Simulation summary

| Crystal | Symmetry | Case | Theory | Remark | Result |
|---|---|---|---|---|---|
| single Pt adatom on the Nb(100) surface | - | - | transition-state theory on RPBE with r²SCAN+rVV10's prefactor | the same calculation in r2SCAN+rVV10 missed its lab check on barriers | adatom hop rate per path along the easy diffusion direction at 25 °C 5e-07 s⁻¹; adatom hop rate per path along the easy diffusion direction at 100 °C 0.0027 s⁻¹; adatom hop rate per path along the easy diffusion direction at 250 °C 49 s⁻¹; adatom hop rate per path along the easy diffusion direction at 400 °C 11000 s⁻¹ |
| amorphous phase of In-Ga-Zn-O with 1:4:1 cation stoichiometry | - | O atom (bonded to 2 Ga and 1 Zn; 3.93 Å from the defect) at interstitial H (charge +1; as a hydroxyl; nearest metals Ga at 2.2 Å, Zn at 2.4 Å, Ga at 2.7 Å, In at 2.8 Å and In at 2.9 Å) | r2SCAN | such values missed their lab check; a learned potential made the glass | ¹⁷O quadrupole coupling C_Q (eQV_zz/h) 5.05 MHz; asymmetry parameter of the nuclear quadrupole interaction 0.22 |
| Hf solute at the Σ9(221)[1-10] STGB in fcc Cu | - | substituting for Cu 0.5 Å from the boundary plane, one solute atom per 0.77 nm² | r2SCAN | this method missed its lab check | ΔE_seg (bulk Cu substitutional reference, negative = exothermic segregation) 0.15 eV |
| bixbyite indium oxide | Ia-3 | complex of a gallium substitutional on indium and a nitrogen substitutional on oxygen, charge 0, C1 symmetry | RPBE at r²SCAN's lattice | - | N–Ga bond length at the defect 2.005 angstrom |
| hydroxylated monoclinic ZrO2(001), with 7.5 bridging OH per nm², after replacing 7.5 OH per nm² by F | - | 1.07 nm² cell | HSE06//r²SCAN+rVV10 | - | valence band edge of the top half of the slab, referenced to the vacuum level -8.76 eV; lowest unoccupied eigenvalue of the upper half of the slab, aligned to the vacuum level -3.21 eV |
| La in place of Al at the 180° domain wall on (10-10) in wurtzite AlN | - | the zigzag inversion boundary IDB*, charge 0, one defect per 185 Å² of wall | r²SCAN+rVV10 | not checked against measurements; a deeper place may be missing | defect–wall interaction energy, with attraction counted as positive 0.071 eV |
| amorphous phase of In-Ga-Zn-O with 1:2:1 cation stoichiometry | - | O atom (bonded to 2 In and 2 Ga; 2.86 Å from the defect) at an O vacancy holding one H (charge -1; as H on metal; the missing O was bonded to 1 In and 2 Ga; nearest metals Ga at 1.9 Å, In at 2.0 Å, Ga at 2.5 Å, Zn at 2.7 Å and In at 3.1 Å) | LAK on r²SCAN geometries | such values missed their lab check; a learned potential made the glass; metals trap two of the electrons, and in HSE06 such forms are almost never as stable as charge +1; includes a lasting rearrangement of the glass | ¹⁷O quadrupole coupling C_Q (eQV_zz/h) -2.16 MHz |
| amorphous ternary oxide containing indium and zinc in a mole ratio of 1 to 5 | - | O atom (neighbours Zn at 1.96 Å (which has 4 O), Zn at 1.98 Å (5 O), In at 2.13 Å (5 O), Zn at 2.23 Å (4 O)), defect-free, quenched sample 2, 1 eV broadening, energy scale calibrated to ZnO's measured peak | LAK with a full core hole on r²SCAN geometries | not checked against measurements; a learned potential made the glass | peak absorption cross section at the oxygen K edge (1st peak out of 3) 0.92 Mb; O K-edge absorption cross section at the 2nd of 3 peaks 0.86 Mb; O K-edge XANES peak cross-section (peak 3 of 3) 0.50 Mb |
| MgO | Fm-3m | Pd on Mg's site, charge +1, spin 1/2, about D4h symmetry, nucleus: O with 1 Pd at 2.05 Å and 5 Mg at 2.12 to 2.19 Å, 2.05 Å from the atom with the most spin, mean of 4 alike | r²SCAN on HSE06 geometries | - | nuclear quadrupole coupling constant of ¹⁷O -5.90 MHz; N↑ − N↓ in the atom's Voronoi cell 0.015 electrons |
| solid Os(C5Me5)H5 | - | molecular crystal, space group P21212, 4 formula units per primitive cell | rev-vdW-DF2 | this method missed its lab check on differences between like compounds; melting and decomposition are ignored; this method overstates metal-organics' vapor pressures, on average over tenfold; a very soft mode may overstate the entropy and pressure; this functional's sublimation energies depend on the pseudopotentials | log10 VP (Pa, 25 °C) -0.8; log10 VP (Pa, 50 °C) 0.4; log10 VP (Pa, 100 °C) 2.4; log10 VP (Pa, 150 °C) 3.9; sublimation temperature at 1 Torr vapor pressure 365 K |
| initially bare Mo(110), then modified (added Br: 3.6 per nm²) | - | recoil ejection of Br from the surface, kick along the outward normal to the Br atom, which has 3 Br-Mo bonds to the surface and is outermost, 0.84 nm² cell at 0 K | RPBE on r²SCAN geometries | the same calculation in r2SCAN missed its lab check on differences between elements' cohesive energies | unrelaxed removal energy of neutral Br (all atoms fixed) 3.58 eV |
| freestanding (111)-oriented Hf0.5Zr0.5O2 thin film 10 cation layers thick, cut from the ferroelectric orthorhombic Pca2_1 phase | - | polar axis c, Hf and Zr in alternate planes, bare | r²SCAN+rVV10 | not checked against measurements | separation of cation layers 1 and 2 (layer 1 at the face with positive polarization charge) 2.951 angstrom; separation of cation layers 2 and 3 (layer 1 at the face with positive polarization charge) 2.963 angstrom; separation of cation layers 3 and 4 (layer 1 at the face with positive polarization charge) 2.964 angstrom; separation of cation layers 4 and 5 (layer 1 at the face with positive polarization charge) 2.964 angstrom; separation of cation layers 5 and 6 (layer 1 at the face with positive polarization charge) 2.964 angstrom; separation of cation layers 6 and 7 (layer 1 at the face with positive polarization charge) 2.964 angstrom |